[r²SCAN] amorphous Ga-Zn oxide (Ga:Zn = 1:2), O atom (bonded to 2 Ga and 1 Zn; 3.35 Å from the defect) at interstitial H (charge -1; as H on metal; nearest metals Zn at 1.6 Å, Zn at 1.8 Å, Zn at 2.8 Å, Zn at 3.2 Å and Ga at 3.3 Å) (remark: such values missed their lab check; a learned potential made the glass; usually not the lowest form at this charge; includes a lasting rearrangement of the glass): ¹⁷O QCC (C_Q) = 5.44 MHz, quadrupole asymmetry parameter η = 0.80
[PBEsol on r2SCAN geometries] an extra Cd atom in hydrogenated amorphous silicon carbonitride (SiCN:H) with 39% H, charge +1, Fermi level at mid-gap, mean over cells' lowest sites (remark: not checked against measurements; the glass is a bond-switching model; the glass settled further in some cells): E_sol vs. bulk Cd = 2.30 eV, solution energy relative to a free Cd atom = 1.11 eV